DFT results

Q: What does r²SCAN molecular dynamics give for one impact of a neutral 50 eV Ar atom on p(2×2)-reconstructed clean Si(100) with buckled dimers (incident along the normal, aimed at a point 0.1 Å from the highest Si atom, on a line that passes 0.10 Å from Si at the top and 1.82 Å from Si 1.4 Å below the top, slab at 0 K, depths below the host's highest atom, negative above it) (remark: one trajectory, not a mean)?
A: The gain in potential energy (at 379.3 fs) is 16.62 eV.